non-crystalline InGaZnO₄ formed by cooling at 270 kelvin per picosecond, O atom (neighbours Ga at 1.87 Å (which has 4 O), Ga at 2.09 Å (5 O), Zn at 2.15 Å (4 O), Zn at 2.29 Å (5 O), In at 2.32 Å (6 O)), quench 4, defect-free, rearranged to lower energy, 1 eV broadening, energies calibrated to expt. ZnO peak
functional: r²SCAN with half a core hole
remark: not checked against measurements; a learned potential made the glass
peak cross-section of the O K-edge absorption (1st of 3 peaks): 1.51 Mb
peak cross-section of the O K-edge absorption (2nd of 3 peaks): 1.09 Mb
peak cross-section of the O K-edge absorption (3rd of 3 peaks): 0.93 Mb